{"formula": "A-type La2O3", "case": "under biaxial strain of +1% in the (0001) plane", "xc": "PBE", "strain perpendicular to the (0001) plane [%]": -1.203}
{"formula": "Pb2SiGeN4", "sg": "P3m1", "case": "under biaxial strain of +2% in the (0001) plane", "xc": "PBE+D3(BJ)", "strain perpendicular to the (0001) plane [%]": -0.499}
{"formula": "ordered In0.25Ga0.75S", "sg": "P3m1", "case": "under biaxial strain of -1% in the (0001) plane", "xc": "r²SCAN+D3(BJ)", "strain perpendicular to the (0001) plane [%]": 0.541}
{"formula": "SnGeSTe", "sg": "R3m", "case": "under biaxial strain of -1.2% in the (0001) plane", "xc": "PBEsol", "strain perpendicular to the (0001) plane [%]": 1.351}
{"formula": "ZnSnO3", "sg": "R32", "case": "+1% biaxial strain in the (0001) plane", "xc": "PBEsol", "strain perpendicular to the (0001) plane [%]": -0.888}
{"formula": "AlBaSiH", "sg": "P3m1", "case": "under biaxial strain of -1% in the (0001) plane", "xc": "PBE", "strain perpendicular to the (0001) plane [%]": 0.735}
{"formula": "ordered Mg0.5Zn0.5O", "sg": "P3m1", "case": "under biaxial strain of +1.5% in the (0001) plane", "xc": "LDA", "strain perpendicular to the (0001) plane [%]": -2.011}
{"formula": "Sn4GeS3Te2", "sg": "R3m", "case": "under biaxial strain of +1% in the (0001) plane", "xc": "PBE", "strain perpendicular to the (0001) plane [%]": -1.276}
{"formula": "21R-SiC", "case": "under biaxial strain of +1% in the (0001) plane", "xc": "PBEsol", "strain perpendicular to the (0001) plane [%]": -0.206}
{"formula": "Zn2CdMgS4", "sg": "P3m1", "case": "under biaxial strain of +1.5% in the (0001) plane", "xc": "r2SCAN", "strain perpendicular to the (0001) plane [%]": -1.086}
{"formula": "2H-ScCuO2", "sg": "P63/mmc", "case": "+0.8% biaxial strain in the (0001) plane", "xc": "PBE", "strain perpendicular to the (0001) plane [%]": -0.428}
{"formula": "Cs6OCl4", "sg": "R-3c", "case": "under biaxial strain of -1% in the (0001) plane", "xc": "PBE", "strain perpendicular to the (0001) plane [%]": 0.565}
{"formula": "CuGeSb2S5", "sg": "P3m1", "case": "under biaxial strain of +0.5% in the (0001) plane", "xc": "rev-vdW-DF2", "strain perpendicular to the (0001) plane [%]": -0.522}
{"formula": "WHfN2", "sg": "P-6m2", "case": "under biaxial strain of +3% in the (0001) plane", "xc": "r2SCAN", "strain perpendicular to the (0001) plane [%]": -2.791}
{"formula": "corundum-type In2O3", "sg": "R-3c", "case": "under biaxial strain of -1% in the (0001) plane", "xc": "PBEsol", "strain perpendicular to the (0001) plane [%]": 1.109}
{"formula": "AlIn7P3Sb5", "sg": "P3m1", "case": "under biaxial strain of +0.8% in the (0001) plane", "xc": "PBEsol", "strain perpendicular to the (0001) plane [%]": -0.448}